| formula | symmetry | system | functional | remark | result |
|---|---|---|---|---|---|
| metal-insulator-metal stack of monoclinic (010) ZrO2 with (001) TiN electrodes and an additional oxygen dose of 5.5 × 10¹⁴ atoms/cm² | - | O atom (bonded to 3 Zr at 2.10 to 2.26 Å and 1 Y at 2.25 Å; bonded to the added Y; 4.5 Å into the monoclinic ZrO2(010) from the electrode's outer plane) at Y on Zr's site (2.9 Å into the monoclinic ZrO2(010) from the electrode's outer plane) in a stack | r²SCAN ΔSCF | atoms' shifts narrowly missed their lab check; one small model of the interface; the oxide's binding energies are probably too high | O 1s CEBE (zero at E_F, scale calibrated to one measured line) 530.72 eV |
| amorphous indium gallium zinc oxide with an atomic ratio of In:Ga:Zn = 3:2:1 | - | O atom (bonded to 1 In and 2 Ga at 1.85 to 2.31 Å), defect-free, quenched sample 5 | r²SCAN with semicore states | such values missed their lab check; a learned potential made the glass; the sign means little, as η is near 1 | ¹⁷O QCC (C_Q) -3.89 MHz |
| cubic ScAl | Pm-3m | vacancy-mediated migration of Si, starting from Si on Sc's site and a vacancy of Sc, whose lowest pair has Si moved to Al's site | r²SCAN | this method missed its lab check; the whole cell distorts, so it may depend on the cell's size; may not be converged with the cell's size | activation energy for diffusion with a frozen-in vacancy concentration 0.89 eV |
| amorphous SiO2 layer on beta-Ga2O3(-201) | - | O vacancy (charge 0; 1.3 Å into the amorphous SiO2 from the interface; nearest its centre are O at 1.8 Å, Si at 2.6 Å and O at 2.6 Å) in a stack | PBEsol on HSE06 geometries | atoms' shifts narrowly missed their lab check; one small model of the interface | initial-state O 1s core-level shift (CLS) in binding energy due to the defect for a single atom at 3.0 Å from its centre (highest in value of 3 inequivalent sites there) 0.27 eV; initial-state ΔBE(O 1s) due to the defect (single atom, lower ΔBE of 2 site types 3.1 Å from defect center) -0.43 eV; initial-state O 1s core-electron binding energy shift (ΔCEBE) induced by the defect on one atom lying 3.1 Å from its centre, the higher in value of 2 classes at that radius 0.25 eV; defect-induced initial-state ΔE_B(Ga 2p) for one atom at a distance of 3.3 Å from the defect center -0.81 eV; defect-induced initial-state ΔE_B(O 1s) for one atom at a distance of 3.5 Å from the defect center -0.46 eV; initial-state ΔBE(O 1s) due to the defect (single atom, lower ΔBE of 2 site types 3.7 Å from defect center) -0.10 eV |
| amorphous In-Ga-Zn oxide (In:Ga:Zn = 1:4:1) | - | Ga atom (bonded to 5 O; 3.70 Å from the defect) at an O vacancy holding one H (charge -1; as H on metal; the missing O was bonded to 3 Ga; nearest metals Ga at 1.7 Å, Ga at 1.7 Å, Ga at 1.7 Å, Ga at 3.5 Å and Ga at 3.7 Å) | r²SCAN | such values missed their lab check; a learned potential made the glass; metals trap two of the electrons, and in HSE06 such forms are almost never as stable as charge +1 | C_Q(⁷¹Ga) -16.3 MHz; quadrupolar asymmetry parameter η_Q 0.77 |
| N(CH3)2 adsorbed on Mo(321) with an C precoverage of 7.2 nm⁻² | - | 1.67 nm² cell | rev-vdW-DF2 | the surface itself rearranges | sum of net atomic Bader charges over the adsorbate -0.44 e; Δφ on adsorption -0.37 eV; highest harmonic wavenumber of the adsorbate 3029 cm^-1 |
| amorphous gallium zinc oxide with an atomic Ga:Zn ratio of 1:1 | - | Zn atom (bonded to 4 O; 3.74 Å from the defect) at an O vacancy holding one H (charge +1; as H on metal; the missing O was bonded to 2 Ga and 1 Zn; nearest metals Ga at 1.8 Å, Ga at 2.7 Å, Zn at 3.0 Å, Zn at 3.5 Å and Ga at 3.6 Å) | r²SCAN | such values missed their lab check; a learned potential made the glass; the sign means little, as η is near 1 | C_Q(⁶⁷Zn) -18.7 MHz; quadrupolar asymmetry parameter η_Q 0.94 |
| cubic diamond (C) | - | Mo_C center, charge +2, Mo relaxed off the site, no free-carrier scattering | HSE06 (partly with r²SCAN force constants) + T-matrix and Boltzmann transport | the same calculation in r2SCAN missed its lab check on dopants that give free carriers; rough, as it's largely extrapolated to long waves; from a small supercell, whose images affect the defect strongly | lattice thermal conductivity at 300 K for a defect concentration of 1 × 10²¹ cm⁻³ 131 W/m·K |
| TS of the oxidative addition MoI4(g) + CH3OH(g) → MoH(CH3O)I4(g) | - | singlet path | ωB97X-D3(BJ) | spin-contaminated | d(O–H) of the breaking bond 1.59 angstrom; Mayer bond order (MBO) of the O–H bond being broken 0.13; Mo···O separation in the nascent bond 2.03 angstrom; forming-bond Mo-O Mayer BO 0.74; Mo···H separation in the nascent bond 1.68 angstrom; forming-bond Mo-H Mayer BO 0.62 |
| La2Si2O7 (amorphous) | - | reaction La-O + H2 → La-H + H-O of one molecule with one La-O bond, at one 2.36 Å bond picked for a low transition state and for a low product, with the attacked La bonded to 7 O, and the leaving O to 3 La at angles of 109° and 110° to the bond | r²SCAN+rVV10 | this method missed its lab check on reaction energies; a learned potential made the glass; other bonds change too; the search is unsure in glasses with a metal; the attacked bond doesn't fully break | reaction Gibbs energy at 25 °C and 1 bar partial pressure of each gas 0.22 eV; reaction Gibbs energy at 400 °C and 1 bar partial pressure of each gas 0.68 eV; reaction Gibbs energy at 900 °C and 1 bar partial pressure of each gas 1.28 eV |
| H_i near the o-HfO2(100)/a-Al2O3 interface | - | 0.2 Å into the amorphous Al2O3 from interface 1, bonded to 1 O at charge +1, bonded to 2 Al at charge -1 | TASK | one site in one model; its depth differs with its charge; the same calculation in HSE06 missed its lab check | trap level E_t(+1/-1) referenced to E_V of orthorhombic HfO2 3.40 eV |
| W | Pm-3n | interstitial He, most stable site, He next to 4 W | r²SCAN | - | q_Bader(He) -0.20 e; QTAIM atomic basin volume of He 3.4 Å^3 |
| reaction Co(acac)2* → Co(acac)* + acac* on Si-terminated CoSi2(111) precovered with 5.4 Cl per nm² | - | 1.49 nm² cell, acac: acetylacetonate | harmonic transition-state theory on RPBE//rev-vdW-DF2 | a lower path may have been missed; DFT didn't follow the whole path; may be too fast, as any rise to the separated fragments isn't counted | base-10 logarithm of the forward reaction rate constant in s⁻¹ at 200 °C 12.0; base-10 logarithm of the forward reaction rate constant in s⁻¹ at 300 °C 12.3; base-10 logarithm of the forward reaction rate constant in s⁻¹ at 400 °C 12.5; common logarithm of the reaction probability per surface collision from the gas phase at 300 °C, layer blocking not included -7.7 |
| near-interface V_O–F complex for SiO2 on Si0.75Ge0.25(001) pseudomorphically strained to Si | - | 0.3 Å into the Si0.75Ge0.25 from interface 1 | HSE | one site in one model | net magnetic moment (spin only) in charge state +1 0.00 μ_B; F–Si bond length, the shortest bond of the F atom, in charge state +1 1.788 angstrom; IAO charge of the F atom, charge state +1 -0.46 e |
| CH3CH2OH* → CH3CH2O* + H* on Ru(0001) precovered with 2.9 PF3/nm² | - | 1.02 nm² cell | harmonic transition-state theory on r²SCAN+rVV10//rev-vdW-DF2 | the same calculation in rev-vdW-DF2 missed its lab check on clean surfaces' barriers | base-10 logarithm of the forward reaction rate constant in s⁻¹ at 200 °C 5.8; base-10 logarithm of the forward reaction rate constant in s⁻¹ at 300 °C 7.1; base-10 logarithm of the forward reaction rate constant in s⁻¹ at 400 °C 8.1; log10 of the site-normalized backward rate constant in s⁻¹ at unit coverages, 300 °C 1.1 |
| GaP | - | O_P-O_P pair, charge -2 | r²SCAN | - | Bader atomic charge at a single Ga site (distance to defect centre: 1.9 Å) 0.82 e; Bader atomic charge at a single Ga site (distance to defect centre: 2.1 Å) 1.24 e; Bader atomic charge at a single Ga site (distance to defect centre: 2.4 Å) 0.85 e; Bader atomic charge at a single Ga site (distance to defect centre: 2.9 Å) 0.50 e; Bader atomic charge at a single Ga site (distance to defect centre: 3.0 Å) 1.03 e; Bader atomic charge at a single P site (distance to defect centre: 3.1 Å) -0.81 e |